Computed values

According to r²SCAN, tetragonal BeSO4 (space group I-4, No. 82) has an EST (hole) of 1.15 eV and a position of the hole polaron level relative to the valence band edge of 2.77 eV.

According to an optimally tuned hybrid (PBE-based, with a spin-orbit correction), ThBrF3 (space group Pnma) has a calculated lowest direct band gap minus fundamental band gap from the optimally tuned hybrid of 0.00 eV.

According to r2SCAN+rVV10, against HSE06's band edges, a H(i) center in rhombohedral Rb3SbTe4 (space group R3c, No. 161) has a depth of the donor charge transition level from the CBM of 0.44 eV, an acceptor level of interstitial hydrogen above the valence-band maximum of 1.00 eV and a deepest defect level measured from the nearest band edge of 0.44 eV.

According to band alignment (HSE06, as a correction to r2SCAN+rVV10), monoclinic Cu2Al2SeS3(001) (space group C2, No. 5) (against: water) has a height of the HSE06 conduction band edge above the water reduction level at pH 7 of 0.77 eV, an E(O₂/H₂O) − EV (HSE06, pH 7) of 0.95 eV and a minimum HSE06 band-edge margin of the lowest-energy surface for straddling the water redox potentials at neutral pH of 0.77 eV.